1. monoclinic hafnium dioxide (P2_1/c), carbon substituting for hafnium (CHf), charge -4, C relaxed off the site, like an interstitial beside a vacancy: DFT-PBEsol distance r(C–Hf) to the 2nd nearest of the Hf atoms adjacent to C or to its site before relaxation 2.23 Å, C–Hf bond-stretching force constant k (2nd closest Hf among the neighbours of C and of its original site) 8.6 eV/Å², C–O distance for the 3rd nearest O atom among the neighbors of C and of its initial site 2.92 Å, longitudinal spring constant between carbon and its 3rd nearest oxygen atom among the neighbors of its relaxed and initial positions 1.7 eV/Å², 4th shortest C···O contact distance among O atoms adjacent to C or to its initial position 3.16 Å, C–O stretching force constant for the 4th nearest O among the neighbors of C and of its initial site -0.6 eV/Å²